With HSE, we obtain for the barium zinc antimonide BaZnSb2 in I4/mmm a computed bandgap of 0.00 eV.
Calculations on AuCl in I41/amd with HSE yield a computed bandgap of 3.26 eV.
With r2SCAN+rVV10, we obtain for the potassium lithium sulfide K3LiS2 in R32 a computed bandgap of 2.82 eV.
Calculations on the magnesium cadmium sulfide Mg3CdS4 in P6_3mc with HSE yield a computed bandgap of 3.83 eV.
Calculations on InPaF6 in I4 with r²SCAN yield a computed bandgap of 1.45 eV.
With HSE, we obtain for Rb2HgSe2 in Ibam a computed bandgap of 2.16 eV.
Calculations on lithium tetrafluoroborate in Cmcm with r²SCAN yield a computed bandgap of 9.83 eV.
Calculations on the strontium copper aluminum oxide Sr2CuAlO4 in Fmm2 with HSE yield a computed bandgap of 3.74 eV.
With r2SCANh, we obtain for CuPt-ordered AlGaAs2 a computed bandgap of 1.85 eV.
With HSE, we obtain for In2MgSiP4 in I-42m a computed bandgap of 2.40 eV.
Calculations on the lanthanum zinc nickel oxide La2ZnNiO5 in P2/m with r2SCAN+U yield a computed bandgap of 1.94 eV.
With HSE, we obtain for CsScSe2 in C2/c a computed bandgap of 2.90 eV.